[DFT (r2SCAN)] In2ScN3 (Cmc21), neutral Sc vacancy, 24-atom cell: net spin magnetization integrated over the cell = 3 Bohr magnetons, largest single-site spin moment (m_max) = 0.629 Bohr magnetons
[DFT (r2SCAN)] orthorhombic Sc₂YGaN₄ (Pmmm), neutral V_Ga defect, 32-atom simulation cell, with respect to the elemental phases (remark: doubtful: it includes the strain energy of another functional's geometry): formation energy E_f = 5.90 eV
[TPSS] LiBiO3 (R-3c), (11-20) surface, 5.5 Å film: calculated smallest direct gap = 0.539 eV; vs experiment: bulk LiBiO3 (Pccn): optical gap = 1.8 eV (diffuse reflectance)
[DFT-PBE] tetragonal Mo₂CuAl₅ (P4/mmm), neutral V_Cu defect, supercell size: 32 atoms: density of electronic states g(E) within roughly 0.4 eV on either side of the Fermi level = 0.220 states/eV per atom
[DFT (r2SCAN)] rhombohedral Ga₃Al₄P₇ (R3m), neutral Cuᵢ defect, supercell size: 42 atoms: calculated largest energy gap near the Fermi level = 1.662 eV, calculated E_LUMO − E_HOMO = 0.000 eV
[DFT-PBEsol] Pd₅AlI₂, sheet: WF = 4.34 eV
[DFT-PBEsol] NbS₂, sheet: WF = 6.11 eV
[r²SCAN+D3(BJ)] NbSnS3Se (Cm), As substituting for S (site 5 of 6), 1 in 18: ΔE_sub = 1.82 eV
[DFT-PBEsol] orthorhombic CuSe₂, (010) slab, 6.1 Å thick: WF = 5.19 eV
[PET-OMat-S (machine-learned potential)] SnGe7Si2 (R3m): single-crystal elastic constant C44 = 37.06 GPa, Poisson's ratio (Hill) = 0.215, empirically estimated Vickers hardness = 6.121 GPa
[PBE+D3(BJ)] trigonal Mo₂Se₃Te (P3m1), neutral Teᵢ defect, supercell size: 24 atoms (remark: doubtful: the cells may differ in a second way, such as a distortion that only some of them made, so their differences needn't come from the stated change): maximum host-atom displacement = 2.825 Å
[DFT-PBE] Ir3Ru (Imm2): density of electronic states g(E) within roughly 0.4 eV on either side of the Fermi level = 1.045 states/eV per atom